- ZrNbSi2As2 [P4mm], neutral Nb vacancy, 24-atom cell: r2SCAN mean outward shift of the defect site's first shell of neighbours -0.007 Å, largest shift of a host atom 0.240 Å
- tetragonal Sr₂CaAu₂ [P4/mbm, No. 127], neutral V_Au center, cell size N_atoms = 40: r2SCAN mean outward shift of the defect site's first shell of neighbours 0.058 Å, largest shift of a host atom 0.135 Å
- tetragonal Nb₅In [P4/mmm, No. 123], neutral V_Nb center (next to 14 Nb), cell size N_atoms = 24: r2SCAN mean outward shift of the defect site's first shell of neighbours 0.002 Å, largest shift of a host atom 0.055 Å
- tetragonal Zr₄FeCu₃ [P4/mmm, No. 123], neutral V_Fe center, cell size N_atoms = 32: r2SCAN mean outward shift of the defect site's first shell of neighbours -0.040 Å, largest shift of a host atom 0.167 Å
- orthorhombic V₃Pd₅ [Cmmm, No. 65], neutral Vac_V center (next to 8 Pd and 4 V), cell size N_atoms = 32: r2SCAN (remark: doubtful: the cells may be in different spin or electronic states, so their differences needn't come from the stated change) mean outward shift of the defect site's first shell of neighbours -0.027 Å, largest shift of a host atom 0.137 Å
- tetragonal SrTiPt₂Al [I4̄m2, No. 119], neutral V_Al center, cell size N_atoms = 25: r2SCAN mean outward shift of the defect site's first shell of neighbours 0.128 Å, largest shift of a host atom 0.131 Å
- monoclinic TiTa₂Nb₆ [C2/m, No. 12], neutral V_Ti center, cell size N_atoms = 36: r2SCAN mean outward shift of the defect site's first shell of neighbours -0.032 Å, largest shift of a host atom 0.126 Å
- tetragonal Fe₁₁Co₅ [P4/mmm, No. 123], neutral V_Fe center (site 3 of 4), cell size N_atoms = 32: r2SCAN mean outward shift of the defect site's first shell of neighbours -0.082 Å, largest shift of a host atom 0.082 Å
- tetragonal HfRhPtZn [I4̄m2, No. 119], neutral Pt_Zn center, cell size N_atoms = 32: r2SCAN mean outward shift of the defect site's first shell of neighbours 0.011 Å, largest shift of a host atom 0.102 Å
- tetragonal Mg₂TiRh₄In [P4/mmm, No. 123], neutral V_Ti center, cell size N_atoms = 32: r2SCAN mean outward shift of the defect site's first shell of neighbours 0.040 Å, largest shift of a host atom 0.088 Å
- triclinic SrYO [P1̄, No. 2], neutral V_Sr center (12-fold site), cell size N_atoms = 36: r2SCAN mean outward shift of the defect site's first shell of neighbours -0.063 Å, largest shift of a host atom 0.569 Å
- monoclinic Ti₅Se₈ [C2/m, No. 12], neutral V_Se center (site 1 of 3), cell size N_atoms = 26: r2SCAN mean outward shift of the defect site's first shell of neighbours 0.327 Å, largest shift of a host atom 0.355 Å
- hexagonal ScRu₆P₄ [P6̄m2, No. 187], neutral V_P center (6-fold site), cell size N_atoms = 33: r2SCAN mean outward shift of the defect site's first shell of neighbours -0.030 Å, largest shift of a host atom 0.098 Å
- monoclinic Cd₅HgSe₅Te [Cm, No. 8], neutral V_Se center (site 3 of 5), cell size N_atoms = 36: PBEsol mean outward shift of the defect site's first shell of neighbours -0.343 Å, largest shift of a host atom 0.829 Å
- monoclinic WMo₃P₆As₂ [Cm, No. 8], neutral W_As center (next to 3 Mo and 1 P), cell size N_atoms = 36: r2SCAN mean outward shift of the defect site's first shell of neighbours 0.030 Å, largest shift of a host atom 0.119 Å
- hexagonal FrZnAs [P6₃/mmc, No. 194], neutral V_Zn center, cell size N_atoms = 24: r2SCAN mean outward shift of the defect site's first shell of neighbours 0.064 Å, largest shift of a host atom 0.103 Å
- tetragonal Pd₅Sn₇ [I4mm, No. 107], neutral V_Pd center (5-fold site), cell size N_atoms = 36: r2SCAN mean outward shift of the defect site's first shell of neighbours -0.229 Å, largest shift of a host atom 0.303 Å
- triclinic HfZr₅C₅ [P1̄, No. 2], neutral V_Zr center (site 1 of 3), cell size N_atoms = 33: r2SCAN mean outward shift of the defect site's first shell of neighbours 0.144 Å, largest shift of a host atom 0.148 Å
- Pt12AgZn3 [P4/mmm], neutral Pt vacancy (site 4 of 5), 32-atom cell: r2SCAN mean outward shift of the defect site's first shell of neighbours -0.045 Å, largest shift of a host atom 0.152 Å
- cubic TiMn₂Sb [Fm3̄m, No. 225], neutral V_Mn center, cell size N_atoms = 32: r2SCAN (remark: doubtful) mean outward shift of the defect site's first shell of neighbours -0.053 Å, largest shift of a host atom 0.090 Å
- tetragonal MnRh₅ [P4/mmm, No. 123], neutral V_Mn center, cell size N_atoms = 48: r2SCAN mean outward shift of the defect site's first shell of neighbours -0.031 Å, largest shift of a host atom 0.088 Å
- rhombohedral Hf₇C₃ [R3̄m, No. 166], neutral V_Hf center (site 2 of 4), cell size N_atoms = 30: r2SCAN mean outward shift of the defect site's first shell of neighbours 0.152 Å, largest shift of a host atom 0.153 Å
- orthorhombic Fe₄PtPd₃ [Pmma, No. 51], neutral Pd_Pt center, cell size N_atoms = 32: PBEsol mean outward shift of the defect site's first shell of neighbours 0.002 Å, largest shift of a host atom 0.013 Å
- rhombohedral Zn₈SSe₇ [R3m, No. 160], neutral V_Zn center (site 6 of 8), cell size N_atoms = 48: r2SCAN mean outward shift of the defect site's first shell of neighbours -0.119 Å, largest shift of a host atom 0.129 Å
- orthorhombic SrCoO₂Br [Cmcm, No. 63], neutral V_O center, cell size N_atoms = 30: r2SCAN mean outward shift of the defect site's first shell of neighbours -0.030 Å, largest shift of a host atom 0.144 Å
- orthorhombic Cd₃ZnS₂Se₂ [Cmm2, No. 35], neutral Cd_Zn center, cell size N_atoms = 32: r2SCAN mean outward shift of the defect site's first shell of neighbours 0.171 Å, largest shift of a host atom 0.177 Å
- monoclinic Mo₃Re₂S₁₀ [Cm, No. 8], neutral V_Re center (site 2 of 2), cell size N_atoms = 30: r²SCAN+D3(BJ) mean outward shift of the defect site's first shell of neighbours 0.030 Å, largest shift of a host atom 0.307 Å
- cubic SrPdAg₄ [F4̄3m, No. 216], neutral V_Ag center, cell size N_atoms = 24: r2SCAN mean outward shift of the defect site's first shell of neighbours 0.015 Å, largest shift of a host atom 0.241 Å
- rhombohedral ScHf₂Fe₉ [R3̄m, No. 166], neutral Hf_Fe center (site 2 of 3), cell size N_atoms = 36: r2SCAN mean outward shift of the defect site's first shell of neighbours 0.077 Å, largest shift of a host atom 0.147 Å
- tetragonal La₂Pd₄AuAl₃ [P4̄m2, No. 115], neutral Au_Al center (5-fold site), cell size N_atoms = 40: r2SCAN mean outward shift of the defect site's first shell of neighbours 0.117 Å, largest shift of a host atom 0.769 Å
- trigonal Ge₅Si₁₁ [P3m1, No. 156], neutral V_Ge center (site 2 of 5), cell size N_atoms = 64: r2SCAN mean outward shift of the defect site's first shell of neighbours -0.093 Å, largest shift of a host atom 0.211 Å
- rhombohedral SnGe₃Te₄ [R3m, No. 160], neutral Te_Ge center, cell size N_atoms = 32: r2SCAN mean outward shift of the defect site's first shell of neighbours 0.166 Å, largest shift of a host atom 0.327 Å